Calculated properties

PbMg₂SeTe₂ (space group Imm2), -1% [010] uniaxial strain / BLYP+D3 (remark: doubtful) / conduction-band effective mass 0.89 mₑ